the reaction Rh(CO)* → Rh* + CO* on Rh(100) by rev-vdW-DF2 → Rh-C separation at the saddle point for the dissociating bond 2.56 angstrom, magnitude of the TS imaginary frequency with the slab atoms held fixed 98 1/cm, net atomic Bader charges summed over the adsorbate in the transition state -0.16 e, ΔE_ZPE‡ for the forward reaction 0.00 eV